DFT results

scalar-relativistic r2SCAN gives an isolated Co⁰–Zn⁰ atom pair (most stable electronic state found within the spin-unrestricted approach) an expectation value of S² (0.6 Å apart) of 0.76, an expectation value of S² (0.7 Å apart) of 0.76, an expectation value of S² (0.8 Å apart) of 1.78, an expectation value of S² (0.9 Å apart) of 1.54, an expectation value of S² (1 Å apart) of 0.88 and an expectation value of S² (1.1 Å apart) of 0.78. scalar-relativistic r2SCAN gives an isolated Se⁰–Xe⁰ atom pair (most stable electronic state found within the spin-unrestricted approach) an expectation value of S² (0.3 Å apart) of 6.02, an expectation value of S² (0.35 Å apart) of 0.00, an expectation value of S² (0.4 Å apart) of 2.01, an expectation value of S² (0.45 Å apart) of 1.00, an expectation value of S² (0.5 Å apart) of 6.01 and an expectation value of S² (0.6 Å apart) of 6.01. scalar-relativistic r2SCAN gives an isolated Sc⁰–Se⁰ atom pair (most stable electronic state found within the spin-unrestricted approach) an expectation value of S² (0.25 Å apart) of 0.75, an expectation value of S² (0.3 Å apart) of 0.76, an expectation value of S² (0.35 Å apart) of 0.76, an expectation value of S² (0.4 Å apart) of 0.75, an expectation value of S² (0.45 Å apart) of 0.75 and an expectation value of S² (0.5 Å apart) of 0.76. scalar-relativistic r2SCAN gives an isolated Zn⁰–Pd⁰ atom pair (most stable electronic state found within the spin-unrestricted approach) an expectation value of S² (0.3 Å apart) of 1.00, an expectation value of S² (0.35 Å apart) of 2.01, an expectation value of S² (0.4 Å apart) of 2.01, an expectation value of S² (0.45 Å apart) of 2.07, an expectation value of S² (0.5 Å apart) of 0.00 and an expectation value of S² (0.6 Å apart) of 0.00. scalar-relativistic r2SCAN predicts that an isolated Cl⁰–Co⁰ atom pair (most stable electronic state found within the spin-unrestricted approach) has an expectation value of S² (1.8 Å apart) of 2.01. scalar-relativistic r2SCAN predicts that an isolated Rb⁰–Pd⁰ atom pair (most stable electronic state found within the spin-unrestricted approach) has an expectation value of S² (1.3 Å apart) of 0.75, an expectation value of S² (1.4 Å apart) of 0.75, an expectation value of S² (1.5 Å apart) of 0.75, an expectation value of S² (1.6 Å apart) of 0.75, an expectation value of S² (1.8 Å apart) of 0.75 and an expectation value of S² (2 Å apart) of 0.75. scalar-relativistic r2SCAN predicts that an isolated Rh⁰–Ba⁰ atom pair (most stable electronic state found within the spin-unrestricted approach) has an expectation value of S² (0.8 Å apart) of 3.76, an expectation value of S² (0.9 Å apart) of 0.75, an expectation value of S² (1 Å apart) of 0.76, an expectation value of S² (1.1 Å apart) of 0.76, an expectation value of S² (1.2 Å apart) of 0.75 and an expectation value of S² (1.3 Å apart) of 0.75. scalar-relativistic r2SCAN gives an isolated Cr⁰–Cs⁰ atom pair (most stable electronic state found within the spin-unrestricted approach) an expectation value of S² (2.2 Å apart) of 8.90, an expectation value of S² (2.4 Å apart) of 8.91, an expectation value of S² (2.6 Å apart) of 8.89, an expectation value of S² (2.8 Å apart) of 8.89 and an expectation value of S² (3 Å apart) of 8.90. scalar-relativistic r2SCAN predicts that an isolated C⁰–Fe⁰ atom pair (most stable electronic state found within the spin-unrestricted approach) has an expectation value of S² (0.8 Å apart) of 0.00, an expectation value of S² (0.9 Å apart) of 2.00, an expectation value of S² (1 Å apart) of 2.00, an expectation value of S² (1.1 Å apart) of 2.01, an expectation value of S² (1.2 Å apart) of 2.01 and an expectation value of S² (1.3 Å apart) of 2.03. scalar-relativistic r2SCAN predicts that an isolated Se⁰–Te⁰ atom pair (most stable electronic state found within the spin-unrestricted approach) has an expectation value of S² (0.3 Å apart) of 2.02, an expectation value of S² (0.35 Å apart) of 1.00, an expectation value of S² (0.4 Å apart) of 1.00, an expectation value of S² (0.45 Å apart) of 6.01, an expectation value of S² (0.5 Å apart) of 6.01 and an expectation value of S² (0.6 Å apart) of 6.01. scalar-relativistic r2SCAN gives an isolated V⁰–Ni⁰ atom pair (most stable electronic state found within the spin-unrestricted approach) an expectation value of S² (1.8 Å apart) of 3.96 and an expectation value of S² (2 Å apart) of 4.25. scalar-relativistic r2SCAN predicts that an isolated Ne⁰–Na⁰ atom pair (most stable electronic state found within the spin-unrestricted approach) has an expectation value of S² (2.4 Å apart) of 0.75, an expectation value of S² (2.6 Å apart) of 0.75 and an expectation value of S² (2.8 Å apart) of 0.75. scalar-relativistic r2SCAN predicts that an isolated Cl⁰–Rb⁰ atom pair (most stable electronic state found within the spin-unrestricted approach) has an expectation value of S² (1.8 Å apart) of 0.00, an expectation value of S² (2 Å apart) of 0.00 and an expectation value of S² (2.2 Å apart) of 0.00. scalar-relativistic r2SCAN predicts that an isolated Ge⁰–Mo⁰ atom pair (most stable electronic state found within the spin-unrestricted approach) has an expectation value of S² (1.3 Å apart) of 6.02, an expectation value of S² (1.4 Å apart) of 6.02, an expectation value of S² (1.5 Å apart) of 6.03, an expectation value of S² (1.6 Å apart) of 6.04, an expectation value of S² (1.8 Å apart) of 6.09 and an expectation value of S² (2 Å apart) of 6.24. scalar-relativistic r2SCAN gives an isolated Ar⁰–Zn⁰ atom pair (most stable electronic state found within the spin-unrestricted approach) an expectation value of S² (1.1 Å apart) of 0.00, an expectation value of S² (1.2 Å apart) of 0.00, an expectation value of S² (1.3 Å apart) of 0.00, an expectation value of S² (1.4 Å apart) of 0.00, an expectation value of S² (1.5 Å apart) of 0.00 and an expectation value of S² (1.6 Å apart) of 0.00. scalar-relativistic r2SCAN predicts that an isolated Kr⁰–Rb⁰ atom pair (most stable electronic state found within the spin-unrestricted approach) has an expectation value of S² (3.5 Å apart) of 0.75 and an expectation value of S² (3.75 Å apart) of 0.75. scalar-relativistic r2SCAN predicts that an isolated pair of neutral Ru and Ba atoms (lowest electronic state found, spin-unrestricted) has an expectation value of S² (0.35 Å apart) of 0.00, an expectation value of S² (0.4 Å apart) of 0.00, an expectation value of S² (0.45 Å apart) of 0.00, an expectation value of S² (0.5 Å apart) of 0.00, an expectation value of S² (0.6 Å apart) of 2.01 and an expectation value of S² (0.7 Å apart) of 1.01. scalar-relativistic r2SCAN predicts that an isolated pair of neutral Nb and Ba atoms (lowest electronic state found, spin-unrestricted) has an expectation value of S² (1.4 Å apart) of 3.76, an expectation value of S² (1.5 Å apart) of 3.76, an expectation value of S² (1.6 Å apart) of 3.76, an expectation value of S² (1.8 Å apart) of 3.77, an expectation value of S² (2 Å apart) of 0.77 and an expectation value of S² (2.2 Å apart) of 8.85. scalar-relativistic r2SCAN gives an isolated C⁰–Pt⁰ atom pair (most stable electronic state found within the spin-unrestricted approach) an expectation value of S² (0.2 Å apart) of 2.01, an expectation value of S² (0.25 Å apart) of 2.01, an expectation value of S² (0.3 Å apart) of 2.02, an expectation value of S² (0.35 Å apart) of 2.02, an expectation value of S² (0.4 Å apart) of 2.03 and an expectation value of S² (0.45 Å apart) of 2.03. scalar-relativistic r2SCAN gives an isolated pair of neutral As and Nb atoms (lowest electronic state found, spin-unrestricted) an expectation value of S² (0.7 Å apart) of 0.00, an expectation value of S² (0.8 Å apart) of 0.00, an expectation value of S² (0.9 Å apart) of 0.00, an expectation value of S² (1 Å apart) of 0.00, an expectation value of S² (1.1 Å apart) of 2.00 and an expectation value of S² (1.2 Å apart) of 2.00. scalar-relativistic r2SCAN gives an isolated F⁰–Cr⁰ atom pair (most stable electronic state found within the spin-unrestricted approach) an expectation value of S² (1.5 Å apart) of 8.76. scalar-relativistic r2SCAN gives an isolated Ne⁰–Zn⁰ atom pair (most stable electronic state found within the spin-unrestricted approach) an expectation value of S² (0.15 Å apart) of 2.00, an expectation value of S² (0.2 Å apart) of 2.00, an expectation value of S² (0.25 Å apart) of 2.01, an expectation value of S² (0.3 Å apart) of 0.00, an expectation value of S² (0.35 Å apart) of 0.00 and an expectation value of S² (0.4 Å apart) of 0.00. scalar-relativistic r2SCAN predicts that an isolated C⁰–Os⁰ atom pair (most stable electronic state found within the spin-unrestricted approach) has an expectation value of S² (0.2 Å apart) of 0.00, an expectation value of S² (0.25 Å apart) of 0.00, an expectation value of S² (0.3 Å apart) of 0.00, an expectation value of S² (0.35 Å apart) of 0.00, an expectation value of S² (0.4 Å apart) of 0.00 and an expectation value of S² (0.45 Å apart) of 0.00. scalar-relativistic r2SCAN gives an isolated pair of neutral Cr and Bi atoms (lowest electronic state found, spin-unrestricted) an expectation value of S² (0.7 Å apart) of 0.77, an expectation value of S² (0.8 Å apart) of 0.78, an expectation value of S² (0.9 Å apart) of 0.75, an expectation value of S² (1 Å apart) of 0.78, an expectation value of S² (1.1 Å apart) of 1.00 and an expectation value of S² (1.2 Å apart) of 3.97.